| compound | symmetry | method | remark | E_f [eV per atom] |
|---|---|---|---|---|
| Li3Al2Bi2 | C2/m | DFT-PBEsol | - | -0.2 |
| Sr2CsAsI2 | No. 187 | DFT-PBEsol | - | -1.5 |
| In4NPAs2 | No. 160 | DFT-PBEsol | - | 0.0 |
| Sn2RbCsBr6 | No. 123 | DFT-PBE | - | -1.3 |
| PtHfS4 | No. 10 | PET-MAD-S 1.6+D3(BJ) (machine-learned potential) | - | -1.1 |
| Al6CuCo | No. 187 | DFT-PBEsol | doubtful: it includes the strain energy of another functional's geometry | -0.1 |
| YScO3 | No. 155 | DFT-PBE | doubtful: it includes the strain energy of another functional's geometry | -3.5 |
| Ta2SnBa3O9 | No. 164 | MACE-MPA-0 (machine-learned potential) | - | -2.8 |
| HfTiNbN3 | P-3m1 | DFT (LDA) | doubtful: it includes the strain energy of another functional's geometry | -1.9 |
| Sn2GeSiO8 | C2 | DFT-PBE | doubtful: it includes the strain energy of another functional's geometry | -1.6 |
| Co7Ti4Ge6 | No. 229 | DFT-PBE | doubtful: it includes the strain energy of another functional's geometry | -0.5 |
| Cs2TaPAs | Immm | DFT-PBE | - | 0.0 |
| ScTe | No. 225 | PET-OMat-S (machine-learned potential) | - | -1.1 |
| PbSi4C3Ge2 | No. 160 | rev-vdW-DF2 | - | 0.1 |
| KBaI2Br | P4/mmm | DFT-PBEsol | - | -1.8 |
| HgMg5Se2Te4 | No. 156 | MS2 | doubtful: it includes the strain energy of another functional's geometry | -0.9 |